When SnHf2 (Cmmm, #65) is calculated with DFT-HSE06, the Θ_D (elastic) is 255.6 K.
We ran DFT-r2SCAN on CuAgSn (P4/nmm) (on the lattice of CuInSn) and found that its density of states within about 0.2 eV of the Fermi energy is 0.416 states/eV per atom, its unscreened plasma energy averaged over polarisation directions is 7.461 eV, its ab-plane unscreened plasma frequency is 7.828 eV, its c-axis Drude plasma frequency is 6.667 eV, its ⟨ρλ⟩ (orientational average) is 9.787 10⁻¹⁶ Ω m² and its (ρλ)_ab is 8.839 10⁻¹⁶ Ω m².